near-interface O vacancy with added NH, for a-Al2O3 on a-InGaZnO4, distance from interface 1 into the amorphous InGaZnO4: 6.4 Å by HSE06 (remark: one site in one model; shallow levels aren't counted; the passivant doesn't stay bonded at the defect; includes a wider rearrangement of the stack) -> stable charge with the Fermi level at the VBM of amorphous InGaZnO4 4 e, stable charge with the Fermi level at the CBM of amorphous InGaZnO4 0.00 e
oxygen vacancy with incorporated nitrogen near the interface of amorphous SiO2 on amorphous InGaZnO4, model 2, distance from interface 1 into the amorphous InGaZnO4: 6.6 Å by HSE06 (remark: one site in one model; shallow levels aren't counted; includes a wider rearrangement of the stack) -> stable charge with the Fermi level at the VBM of amorphous InGaZnO4 4 e, stable charge with the Fermi level at the CBM of amorphous InGaZnO4 -1 e